indium zinc oxide (amorphous, 1 In per 2 Zn), Zn atom (bonded to 4 O; 3.86 Å from the defect) at an O vacancy holding one H (charge -1; as H on metal; the missing O was bonded to 4 Zn; nearest metals Zn at 1.8 Å, Zn at 1.8 Å, Zn at 2.0 Å, Zn at 2.1 Å and Zn at 2.9 Å) by DFT (r2SCAN) (remark: such values missed their lab check; a learned potential made the glass; it may ionize in a larger cell; metals trap two of the electrons, and in HSE06 such forms are almost never as stable as charge +1) → zinc-67 quadrupolar coupling C_Q 19.5 MHz, electric field gradient asymmetry parameter 0.20
non-crystalline InGaZnO₄ formed by cooling at 3 kelvin per picosecond, Zn atom (bonded to 5 O; 3.79 Å from the defect) at an O vacancy (charge +2; the missing O was bonded to 2 In, 1 Ga and 1 Zn; nearest metals Zn at 2.3 Å, Ga at 2.3 Å, In at 2.4 Å, In at 2.4 Å and Zn at 3.7 Å) by HSE06 on r²SCAN geometries (remark: such values missed their lab check; a learned potential made the glass) → zinc-67 quadrupolar coupling C_Q -35.8 MHz
amorphous indium gallium zinc oxide with an atomic ratio of In:Ga:Zn = 2:1:3, Zn atom (bonded to 4 O and 1 H; to 4 O without the defect; 1.66 Å from the defect) at interstitial H (charge -1; as H on metal; nearest metals Zn at 1.6 Å, Zn at 1.7 Å, Zn at 2.8 Å, Zn at 2.8 Å and Ga at 3.0 Å) by HSE06 on r²SCAN geometries (remark: such values missed their lab check; a learned potential made the glass; usually not the lowest form at this charge) → zinc-67 quadrupolar coupling C_Q 17.4 MHz
amorphous In-Ga-Zn oxide (In:Ga:Zn = 1:2:1), Zn atom (bonded to 4 O at 1.96 to 2.12 Å), defect-free, quenched sample 8 by HSE06 on r²SCAN geometries (remark: such values missed their lab check; a learned potential made the glass) → zinc-67 quadrupolar coupling C_Q -21.7 MHz
amorphous indium gallium zinc oxide with an atomic ratio of In:Ga:Zn = 1:3:6, Zn atom (bonded to 3 O; to 4 O without the defect; 2.40 Å from the defect) at an O vacancy (charge 0; the missing O was bonded to 2 Ga and 1 Zn; nearest metals Ga at 1.5 Å, Ga at 1.6 Å, Zn at 2.4 Å, Ga at 3.3 Å and Zn at 3.5 Å) by DFT (r2SCAN) (remark: such values missed their lab check; a learned potential made the glass) → zinc-67 quadrupolar coupling C_Q 54.6 MHz, electric field gradient asymmetry parameter 0.44
amorphous In-Ga-Zn oxide (In:Ga:Zn = 1:1:4), Zn atom (neighbours O at 1.88, 2.08 and 2.11 Å; H at 1.63 Å; nearest metal Ga at 2.66 Å; 1.35 Å from the defect) at an O vacancy holding one H (charge -1; as H on metal; the missing O was bonded to 2 Ga and 2 Zn; nearest metals Zn at 1.3 Å, Ga at 1.9 Å, Ga at 2.4 Å, Zn at 2.5 Å and Zn at 2.9 Å) by HSE06 on r²SCAN geometries (remark: such values missed their lab check; a learned potential made the glass; metals trap two of the electrons, and in HSE06 such forms are almost never as stable as charge +1) → zinc-67 quadrupolar coupling C_Q -34.9 MHz, electric field gradient asymmetry parameter 0.33
amorphous indium gallium zinc oxide with an atomic ratio of In:Ga:Zn = 5:1:6, Zn atom (bonded to 4 O at 1.92 to 2.25 Å), melt-quench model no. 7, without defects by DFT (r2SCAN) (remark: such values missed their lab check; a learned potential made the glass) → zinc-67 quadrupolar coupling C_Q -32.3 MHz, electric field gradient asymmetry parameter 0.77
gallium zinc oxide (amorphous, 1 Ga per 5 Zn), Zn atom (bonded to 4 O; 2.76 Å from the defect) at an O vacancy (charge +2; the missing O was bonded to 4 Zn; nearest metals Zn at 2.1 Å, Zn at 2.6 Å, Zn at 2.7 Å, Zn at 2.8 Å and Zn at 3.4 Å) by LAK on r²SCAN geometries (remark: such values missed their lab check; a learned potential made the glass) → zinc-67 quadrupolar coupling C_Q 41.5 MHz
gallium zinc oxide (amorphous, 2 Ga per 1 Zn), Zn atom (bonded to 4 O; to 6 O without the defect; 2.45 Å from the defect) at an O vacancy holding one H (charge +1; as H on metal; the missing O was bonded to 2 Ga and 2 Zn; nearest metals Ga at 1.7 Å, Ga at 2.2 Å, Zn at 2.5 Å, Zn at 2.5 Å and Zn at 2.9 Å) by HSE06 on r²SCAN geometries (remark: such values missed their lab check; a learned potential made the glass; the sign means little, as η is near 1) → zinc-67 quadrupolar coupling C_Q -28.1 MHz
indium zinc oxide (amorphous, 1 In per 1 Zn), Zn atom (with a share of the trapped electrons; neighbours O at 1.95, 1.98 and 2.05 Å; nearest metal In at 2.64 Å; 1.61 Å from the defect) at an O vacancy (charge 0; the missing O was bonded to 3 In and 1 Zn; nearest metals Zn at 1.6 Å, In at 2.0 Å, In at 2.0 Å, In at 2.9 Å and In at 3.1 Å) by DFT (r2SCAN) (remark: such values missed their lab check; a learned potential made the glass) → zinc-67 quadrupolar coupling C_Q 10.9 MHz, electric field gradient asymmetry parameter 0.72
indium zinc oxide (amorphous, 1 In per 5 Zn), Zn atom (bonded to 5 O; to 4 O without the defect; 2.58 Å from the defect) at interstitial H (charge +1; as a hydroxyl; nearest metals Zn at 2.4 Å, Zn at 2.5 Å, Zn at 2.5 Å, Zn at 2.6 Å and Zn at 2.6 Å) by DFT (r2SCAN) (remark: such values missed their lab check; a learned potential made the glass; includes a lasting rearrangement of the glass) → zinc-67 quadrupolar coupling C_Q -13.6 MHz, electric field gradient asymmetry parameter 0.55
amorphous indium gallium zinc oxide with an atomic ratio of In:Ga:Zn = 3:1:1, Zn atom (bonded to 4 O; 3.32 Å from the defect) at an O vacancy (charge +2; the missing O was bonded to 2 In and 1 Ga; nearest metals Ga at 2.1 Å, In at 2.2 Å, In at 2.3 Å, In at 3.2 Å and Zn at 3.3 Å) by HSE06 on r²SCAN geometries (remark: such values missed their lab check; a learned potential made the glass; includes a lasting rearrangement of the glass) → zinc-67 quadrupolar coupling C_Q 28.0 MHz
amorphous In-Zn oxide (In:Zn = 2:1), Zn atom (bonded to 4 O; 2.34 Å from the defect) at an O vacancy with one H 3.7 Å away (charge -1; as H on metal; the missing O was bonded to 1 In and 2 Zn; the metals nearest to the vacant site are Zn at 1.7 Å, In at 1.8 Å, Zn at 1.8 Å, Zn at 3.0 Å and In at 3.4 Å) by LAK on r²SCAN geometries (remark: such values missed their lab check; a learned potential made the glass; it may ionize in a larger cell; metals trap two of the electrons, and in HSE06 such forms are almost never as stable as charge +1) → zinc-67 quadrupolar coupling C_Q -29.0 MHz
gallium zinc oxide (amorphous, 1 Ga per 2 Zn), Zn atom (bonded to 4 O at 1.95 to 2.11 Å), melt-quench model no. 5, without defects by HSE06 on r²SCAN geometries (remark: such values missed their lab check; a learned potential made the glass) → zinc-67 quadrupolar coupling C_Q 19.8 MHz
amorphous indium gallium zinc oxide with an atomic ratio of In:Ga:Zn = 1:4:1, Zn atom (bonded to 5 O; 2.54 Å from the defect) at interstitial H (charge +1; as a hydroxyl; nearest metals Zn at 2.5 Å, Ga at 2.5 Å, Ga at 2.6 Å, Zn at 2.6 Å and Ga at 2.7 Å) by LAK on r²SCAN geometries (remark: such values missed their lab check; a learned potential made the glass; the sign means little, as η is near 1) → zinc-67 quadrupolar coupling C_Q -20.4 MHz
gallium zinc oxide (amorphous, 1 Ga per 1 Zn), Zn atom (bonded to 4 O; 3.47 Å from the defect) (the lower in coupling of 2 such) at an O vacancy holding one H (charge -1; as H on metal; the missing O was bonded to 2 Ga and 1 Zn; nearest metals Ga at 1.2 Å, Ga at 1.8 Å, Zn at 2.1 Å, Ga at 3.4 Å and Ga at 3.7 Å) by DFT (r2SCAN) (remark: such values missed their lab check; a learned potential made the glass; metals trap two of the electrons; the sign means little, as η is near 1) → zinc-67 quadrupolar coupling C_Q -18.9 MHz, electric field gradient asymmetry parameter 0.99